{"compound": "RbMgP", "space_group": "P4/nmm", "method": "PET-OMAD-S (machine-learned potential)", "elastic modulus C44 [GPa]": 13.04, "Voigt-Reuss-Hill Poisson ratio ν_VRH": 0.223, "aggregate compressional wave velocity V_P [km/s]": 4.178, "polycrystalline shear wave velocity [km/s]": 2.494, "Debye temperature derived from elastic moduli [K]": 276.9}
{"compound": "Cu2Fe4Ti5Ta", "space_group": "I4/mmm", "method": "EAM (force field)", "elastic modulus C44 [GPa]": 90.39, "Voigt-Reuss-Hill Poisson ratio ν_VRH": 0.340, "aggregate compressional wave velocity V_P [km/s]": 5.221, "polycrystalline shear wave velocity [km/s]": 2.569, "Debye temperature derived from elastic moduli [K]": 354.7}
{"compound": "CuAl3P2S2", "space_group": "P-4m2", "method": "MACE-MPA-0 (machine-learned potential)", "elastic modulus C44 [GPa]": 45.01, "Voigt-Reuss-Hill Poisson ratio ν_VRH": 0.322, "aggregate compressional wave velocity V_P [km/s]": 6.741, "polycrystalline shear wave velocity [km/s]": 3.454, "Debye temperature derived from elastic moduli [K]": 425.4}
{"compound": "Co3RhC", "space_group": "Pm-3m", "method": "GGA-PBEsol", "elastic modulus C44 [GPa]": 71.42, "max. atomic spin moment m_s [μB]": 1.252, "Voigt-Reuss-Hill Poisson ratio ν_VRH": 0.314, "aggregate compressional wave velocity V_P [km/s]": 5.922, "polycrystalline shear wave velocity [km/s]": 3.086, "Debye temperature derived from elastic moduli [K]": 471.6}
{"compound": "NiAu6Nb", "space_group": "P4/mmm", "method": "PET-OMat-S (machine-learned potential)", "elastic modulus C44 [GPa]": 30.63, "frequency of the highest optical mode at Γ in the computed cell [cm^-1]": 157.4, "Voigt-Reuss-Hill Poisson ratio ν_VRH": 0.440}
{"compound": "MgZrPd2", "space_group": "P63/mmc", "method": "PET-OMAD-S (machine-learned potential)", "elastic modulus C44 [GPa]": 29.41, "Voigt-Reuss-Hill Poisson ratio ν_VRH": 0.358, "aggregate compressional wave velocity V_P [km/s]": 4.769, "polycrystalline shear wave velocity [km/s]": 2.242, "Debye temperature derived from elastic moduli [K]": 289.3}
{"compound": "Al3Mn2RhHf3", "space_group": "P-62m", "method": "MACE-MPA-0 (machine-learned potential)", "remark": "doubtful: it relaxed to a cell whose proportions differ from the given one's by over 8%", "elastic modulus C44 [GPa]": 80.14, "Voigt-Reuss-Hill Poisson ratio ν_VRH": 0.310, "aggregate compressional wave velocity V_P [km/s]": 4.391, "polycrystalline shear wave velocity [km/s]": 2.302, "Debye temperature derived from elastic moduli [K]": 302.1}
{"compound": "Co7Ti", "space_group": "Fm-3m", "method": "LDA", "elastic modulus C44 [GPa]": 165.2, "max. atomic spin moment m_s [μB]": 1.310, "Voigt-Reuss-Hill Poisson ratio ν_VRH": 0.285, "aggregate compressional wave velocity V_P [km/s]": 6.409, "polycrystalline shear wave velocity [km/s]": 3.513, "Debye temperature derived from elastic moduli [K]": 534.7}